| Compound | Symmetry | Functional | Result |
|---|---|---|---|
| Ag2HfF7 | C2/c | r2SCAN | electrons per atom (filled shells, Ag 4d) 9.6; band centre from the valence band top (filled shells, Ag 4d) -1.56 eV; electrons per atom (filled shells, Hf 5d) 1.4; band centre from the valence band top (filled shells, Hf 5d) -4.78 eV; electrons per atom (filled shells, F 2p) 5.6; band centre from the valence band top (filled shells, F 2p) -3.60 eV |
| Ta2RuAu | I4/mmm | r2SCAN | electrons per atom (filled shells, Ta 5d) 4.0; band centre from the Fermi level (filled shells, Ta 5d) -2.53 eV; electrons per atom (filled shells, Ru 4d) 7.3; band centre from the Fermi level (filled shells, Ru 4d) -2.57 eV; electrons per atom (filled shells, Au 5d) 9.4; band centre from the Fermi level (filled shells, Au 5d) -5.99 eV |